Simulation summary

| compound | case | method | remark | ionization potential [eV] |
|---|---|---|---|---|
| SnInBiTe₄ | 2D form, uniaxial ε = +3% along the shortest lattice translation | HSEsol | doubtful | 5.08 |